PBE0-D3(BJ)/SMD//B3LYP-D4 with 12 explicit outer waters gives the aqueous half-reaction [Mn(OH)4(H2O)2]⁻ + H⁺ + e⁻ ⇌ [Mn(OH)3(H2O)2]⁻ + H2O (remark: the method's mean absolute error on like measurements is 0.19 V) a standard reduction potential vs. SHE of 0.54 V.
ωB97M-V/SMD//B3LYP-D4 with 12 explicit outer waters gives the aqueous half-reaction [Ru(C2H4NO2)(H2O)4]²⁺ + e⁻ ⇌ [Ru(C2H4NO2)(H2O)4]⁺ (ligand, in any protonation state: glycinate) (remark: the method's mean absolute error on like measurements is 0.19 V) a standard reduction potential vs. SHE of 0.21 V.